Computed values

Q: What does HSE06 give for a film with its surfaces parallel to the (110) planes of WRu₃Al₂ (film thickness ~8 Å, {110}-oriented with respect to the parent cubic axes, Ga in place of the outermost Al)?
A: The density of states within about 0.2 eV of the Fermi level is 0.408 states/eV per atom.

Q: What does PBEsol give for a film with its surfaces parallel to the (010) planes of Fe₂CoPt₃ (film thickness ca. 11 Å, Miller indices {110} in the underlying tetragonal lattice, Ru substitution at the outermost Fe positions)?
A: The density of states within about 0.2 eV of the Fermi level is 1.241 states/eV per atom, the spin polarisation near the Fermi level is -29.84 % and the largest spin moment on one atom is 2.954 μB.

Task: estimate the optB88-vdW result for a (100)-oriented Sc₂AgGa₂ surface (#127) (10.1 Å thick film).
Answer: density of states within about 0.2 eV of the Fermi level 0.967 states/eV per atom

Task: estimate the WC result for a (100)-oriented La₂AlSi surface (#11) (11.7 Å thick film).
Answer: density of states within about 0.2 eV of the Fermi level 1.215 states/eV per atom

Task: estimate the LDA+SOC result for a film with its surfaces parallel to the (0001) planes of Pt₃Zn₂ (film thickness ~11 Å, {111}-oriented with respect to the parent cubic axes, Ir in place of the outermost Pt).
Answer: density of states within about 0.2 eV of the Fermi level 0.749 states/eV per atom

Q: What does r2SCAN give for a film with its surfaces parallel to the (100) planes of MnAl₃ (≈9-Å-thick layer)?
A: The density of states within about 0.2 eV of the Fermi level is 0.394 states/eV per atom, the spin polarisation near the Fermi level is 31.35 % and the largest spin moment on one atom is 4.057 μB.

Task: estimate the r2SCAN result for Au8Al (I4/mmm).
Answer: density of states within about 0.2 eV of the Fermi level 0.277 states/eV per atom

Q: What does r2SCAN give for the (101) surface of MoIr (P4/mmm) (8.9 Å film)?
A: The density of states within about 0.2 eV of the Fermi level is 0.789 states/eV per atom.